DFT results

Si(111) with one H on each top Si atom, etch step (*Si)GeH2Cl → *SiCl + GeH2(g) (GeH2 leaving), 1.15 nm^2 surface supercell / r²SCAN+rVV10 (remark: the saddle covers only part of the step) / interatomic Si-Cl distance in the activated complex (bond made by the reaction): 2.29 angstrom / germanium-chlorine distance in the transition-state geometry, for the bond that breaks: 2.45 angstrom / germanium-silicon distance in the transition-state geometry, for the bond that breaks: 2.92 angstrom / lower bound on the magnitude of the transition-state imaginary frequency: 117 cm-1